Simulation summary

MnAs2Se4 (#12)
functional: HSE
calculated least direct gap: 1.37 eV

Rb5ScO4 (#59)
functional: HSE
calculated least direct gap: 3.12 eV
calculated band gap with spin-orbit coupling: 3.12 eV

KCaUBr6 (#163)
functional: r2SCAN+U
calculated least direct gap: 2.53 eV
calculated band gap with spin-orbit coupling: 2.29 eV

Y3Mn2Sb3O14 (R-3m)
functional: HSE
calculated least direct gap: 2.53 eV
calculated band gap with spin-orbit coupling: 2.52 eV

sodium metaphosphate-I
functional: HSE
calculated least direct gap: 7.15 eV
calculated band gap with spin-orbit coupling: 7.15 eV

Na5ReN4 (#59)
functional: r²SCAN
calculated least direct gap: 2.47 eV
calculated band gap with spin-orbit coupling: 2.47 eV

CsNb4Br11 (#51)
functional: HSE
calculated least direct gap: 1.14 eV
calculated band gap with spin-orbit coupling: 1.08 eV

In2HfSe3 (P21/m)
functional: HSE
calculated least direct gap: 0.62 eV
calculated band gap with spin-orbit coupling: 0.15 eV
calculated least direct gap with spin-orbit coupling: 0.62 eV

Na3GaB4O9 (#11)
functional: HSE
calculated least direct gap: 6.37 eV
calculated band gap with spin-orbit coupling: 6.37 eV

Ba3Ga2Se6 (#15)
functional: r2SCAN+rVV10
calculated least direct gap: 2.38 eV

CsYVCl6 (#149)
functional: HSE
calculated least direct gap: 4.32 eV

HgSiF6 (mercuric hexafluorosilicate) (#148)
functional: HSE
calculated least direct gap: 5.54 eV
calculated band gap with spin-orbit coupling: 5.17 eV
calculated least direct gap with spin-orbit coupling: 5.42 eV